Computed values

Calculations on SiCl2(CH3)2 + Al(CH3)3 → SiCl(CH3)3 + Al(CH3)2Cl (gas-phase ligand exchange) with ωB97X-D3(BJ) yield a Si-Cl distance (reacting bond in the first reactant) of 2.06 Å, a Si-Cl Mayer bond order (reacting bond in the first reactant) of 1.15, a Hirshfeld charge on the Si in the first reactant of 0.38 e, a Al-C distance (reacting bond in the second reactant) of 1.96 Å, a Al-C Mayer bond order (reacting bond in the second reactant) of 1.05 and a Hirshfeld charge on the Al in the second reactant of 0.59 e.
With ωB97X-D3(BJ), we obtain for the association complex formed by YCl3 and SiH2Cl2 in the gas phase before they exchange ligands to yield YHCl2 and SiHCl3 (singlet) a Si-Cl distance (bond that the reaction forms) of 3.59 Å and a Si-Cl Mayer bond order (bond that the reaction forms) of 0.03.
With ωB97X-D3(BJ), we obtain for the transition state of the gas-phase ligand exchange IrCl3 + SiH2I2 → IrCl2I + SiH2ClI (triplet path) a Si-Cl distance (forming bond) of 2.32 Å and a Si-Cl Mayer bond order (forming bond) of 0.68.
With ωB97X-D3(BJ), we obtain for the product complex for the gas-phase ligand-exchange reaction HfHCl3 + SiH4 → HfH2Cl2 + SiH3Cl (singlet) a Si-Cl distance (bond that the reaction forms) of 2.11 Å and a Si-Cl Mayer bond order (bond that the reaction forms) of 0.94.
Calculations on the SiHCl2 + GeH3Cl abstraction channel of the gas-phase SiHCl3 + GeH3 reaction with ωB97X-D3(BJ) yield a Si-Cl distance (reacting bond in the first reactant) of 2.03 Å, a Si-Cl Mayer bond order (reacting bond in the first reactant) of 1.22 and a Hirshfeld charge on the Si in the first reactant of 0.35 e.
Calculations on the transition state for the gas-phase silylation reaction CrO2Cl2 + Si2Cl6 → CrO2(SiCl3)Cl + SiCl4 (singlet path) with ωB97X-D3(BJ) yield a Si-Cl distance (forming bond) of 2.44 Å and a Si-Cl Mayer bond order (forming bond) of 0.50.
With ωB97X-D3(BJ), we obtain for the reactant complex of the gas-phase ligand exchange NiCl2 + SiH3N(CH3)2 → Ni(N(CH3)2)Cl + SiH3Cl (triplet) a Si-Cl distance (bond that the reaction forms) of 3.23 Å and a Si-Cl Mayer bond order (bond that the reaction forms) of 0.08.